Simulation summary

crystal; system; theory; remark; ⟨ICOHP⟩ of Cl–Si bonds, added Cl bound to 1 Si [eV]; ICOBI-derived mean bond order of Cl–Si bonds formed by added Cl having 1 Si in the first coordination shell
H-saturated Si(111) (one H bonded to each top Si atom) after 0.9 HCl per nm² have been adsorbed; cell area 1.15 nm²; r²SCAN+rVV10; "a rebuilt layer, which a real surface needn't reach; from a provisional projection"; -6.74; 0.85